We ran one-shot HSE06 on r2SCAN+rVV10 orbitals and geometries on an isolated slab with 5 metal-atom layers built from bulk Fm-3m HfO₂ in the (111) orientation (bare slab, symmetry preserved) (remark: not checked against measurements; keeps its phase only while its symmetry is held; the k-mesh can miss a band edge) and found that its ionisation energy (mean of both faces) is 7.94 eV, its electron affinity (mean of both faces) is 2.27 eV and its calculated band gap (counting any surface states) is 5.67 eV.
We ran DD-PBE0 on HSE06 geometries on a substitutional copper atom in cubic carbon (space group Fd3̄m, No. 227) (charge +1, spin 1, about C3v symmetry, nucleus: Cu with 7 C at 1.79 to 2.48 Å, part of the defect and with the most spin) and found that its net spin on the atom (in its Voronoi cell) is 0.401 electrons.
When free-standing 2H-WSe₂ monolayer with an adsorbed B atom is calculated with HSE06 (remark: the same atoms are lower as another defect; not checked against measurements), the formation energy when neutral (from α-B) is 4.25 eV.
When orthorhombic Ti₇Cl₁₆ (space group Pnnm, No. 58) is calculated with RPBE//rev-vdW-DF2 (remark: open d shells are described poorly without a U; on a k-mesh that can miss the band edges), the calculated band gap is 0.00 eV.